At the r2SCAN meta-GGA level, Pt at the coincidence heterointerface of Cu(111) on Si-terminated 3C-SiC(111) (most stable site, one solute atom per 0.72 nm², matched at 13:9 surface cells, rotated by 13.9°, SiC strained by -1.4% and -1.4%) (remark: an idealized interface, with no sites tried inside the SiC) shows a smallest Pt-Si spacing around the Pt solute of 2.33 Å, a smallest Pt-Cu spacing around the Pt solute of 2.56 Å, a Bader charge on the Pt solute atom of -1.16 e, a m_Hirshfeld of the Pt solute of 0.00 μB and a Voronoi polyhedral volume of the Pt solute atom of 12.6 Å^3.